DFT results

| Compound | Space group | Case | Method | Nearest-neighbour Nb–Se distance, charge state 0 [Å] | Displacement of Nb from the lattice site in charge state 0 [Å] |
|---|---|---|---|---|---|
| ordered Mg0.125Zn0.875Se | F-43m, no. 216 | Nb_Mg center, atomically ordered alloy | r2SCAN | 2.55 | 0.31 |